Computed values

Calculations on a Pt$_{\mathrm{i}}$ center in 4H-SiC (4H polytype, charge +1, spin 1/2, about C1 symmetry, nucleus: C with 4 Si at 1.85 to 1.91 Å, 2.68 Å from the atom with the most spin) with HSE06 yield an isotropic ¹³C hyperfine coupling constant of 13.1 MHz, a dipolar ¹³C hyperfine coupling constant T (A∥ = a$_{iso}$ + 2T) of 2.15 MHz, a spin-up minus spin-down electron count in the atom's Voronoi cell of 0.018 electrons, a s contribution to the site's PAW-sphere spin magnetisation of 0.002 electrons and a p-orbital spin population in the atom's PAW sphere of 0.009 electrons.

With HSE06, we obtain for a Pd$_{\mathrm{C}}$ center in C (Fd$\bar{3}$m) (charge 0, spin 1, about C3v symmetry, nucleus: C with 4 C at 1.52 to 1.55 Å, 3.87 Å from the atom with the most spin, mean of 3 alike) an isotropic ¹³C hyperfine coupling constant of 10.3 MHz, a dipolar ¹³C hyperfine coupling constant T (A∥ = a$_{iso}$ + 2T) of 1.23 MHz, a spin-up minus spin-down electron count in the atom's Voronoi cell of 0.019 electrons, a s contribution to the site's PAW-sphere spin magnetisation of 0.003 electrons and a p-orbital spin population in the atom's PAW sphere of 0.011 electrons.